{"formula": "Cd3RbCsTe4", "sg": "Ima2", "case": "gap: HSE06, wavelength: 248, period: 100, width: 30, height: 150", "xc": "an index that was given by hand", "remark": "with an index that was given by hand", "WGP ER (λ = 248 nm) [dB]": 61.1, "pass-axis transmittance of the wire grid at 248 nm [%]": 41, "optical constant n of the film at a wavelength of 248 nm": 2.76, "extinction coefficient k of the film at 248 nm": 1.61}